| Formula | Space group | System | Method | Result |
|---|---|---|---|---|
| Fe₃NiBeSi₃ | R3, #146 | NM calculation | r2SCAN meta-GGA | formation enthalpy -0.22 eV/atom |
| Li₃Mn₂BeP₃ | Imm2, #44 | - | r2SCAN+rVV10 | calculated minimum direct energy gap 0.99 eV |